Simulation summary

Crystal  Symmetry  Case  Functional  Result
NbW2ZrC4  C2/m  +1.6% equibiaxial strain in (001)  DFT (PBEsol)  mean atomic volume 11.2 Å^3/atom
Au3Cr  Pm-3m  +1% equibiaxial strain in (001)  PET-OMat-S (machine-learned potential)  mean atomic volume 17.4 Å^3/atom
Pd2FeSe2  Ibam  -  hybrid DFT (HSE06)  electronic DOS in a window of about ±0.2 eV centered on the Fermi energy 0.321 states/eV per atom; spin polarization P close to the Fermi level 19.95 %; largest atomic spin magnetic moment 2.845 μB
GaZnAg6  P-6m2  -  PET-OMAD-S (machine-learned potential)  mean atomic volume 16.1 Å^3/atom
In5BP4Sb2  Pm  -  DFT (PBEsol)  computed VBM–CBM gap 0.00 eV
PdCoSi4  R-3m  lattice fixed to that of RuPdSi4  HSE03  electronic DOS in a window of about ±0.2 eV centered on the Fermi energy 0.165 states/eV per atom
PdCo2Fe4Mn  P4/mmm  -  MACE-MPA-0 (machine-learned potential)  K_0 166 GPa
YGe2  I41/amd  -2% biaxial strain in the (001) plane  hybrid DFT (HSE06)  electronic DOS in a window of about ±0.2 eV centered on the Fermi energy 0.321 states/eV per atom; E(ε) − E(0) 8.709 meV atom⁻¹; average in-plane stress (tensile positive) -3.281 GPa
GaCuPd2  P4/mmm  -1.6% equibiaxial strain in (001)  PBEsol+SOC  computed VBM–CBM gap 0.00 eV
Al5Ti4Ir  P4/mmm  -  hybrid DFT (HSE06)  formation energy per atom -0.58 eV/atom
GaPt2Ag2  Immm  -  DFT (r2SCAN)  electronic DOS in a window of about ±0.2 eV centered on the Fermi energy 0.223 states/eV per atom
BaAl2TiO6  P4/mmm  on the lattice of BaAl2HfO6  DFT (PBEsol)  effective mass of electrons 0.93 m₀
AlNaSiS4  I-4  -  PET-OMAD-S (machine-learned potential)  G_VRH 10.34 GPa; Young's modulus (Voigt–Reuss–Hill average) 27.61 GPa; elastic stiffness constant C11 53.37 GPa; elastic stiffness constant C12 16.37 GPa; elastic stiffness constant C13 22.04 GPa; elastic stiffness constant C33 30.99 GPa
Al4Co5Fe  P4/mmm  -  DFT (PBEsol)  formation energy per atom -0.50 eV/atom
ZnCN2  R-3m  under uniaxial strain of +2% in the [1-100] direction, other dimensions fixed  r2SCAN+rVV10  E(ε) − E(0) 1.894 meV atom⁻¹; uniaxial stress (tension positive) 3.069 GPa
Cs3TaSe4  I-42m  -  DFT (r2SCAN)  hole conductivity effective mass (directional harmonic mean) 2.341 m₀